Formula & Case & Theory & Remark & Huang–Rhys factor S for relaxation in charge state +1 from the geometry of charge state 0 & Accepting-mode phonon energy ħΩ for charge state +1, along the +1/0 configuration coordinate [meV] & Huang–Rhys factor S for relaxation in charge state 0 from the geometry of charge state +1 & Accepting-mode phonon energy ħΩ for charge state 0, along the +1/0 configuration coordinate [meV] \\
\hline
corundum (alumina) & $\mathrm{H_{i}}$–$\mathrm{C_{O}}$ complex, net magnetization 0 μB (q = +1), 1 μB (q = 0) & HSE06 & a lower electronic state was found; one vibration describes it poorly; such values missed their lab check & 25 & 71 & 76 & 61 \\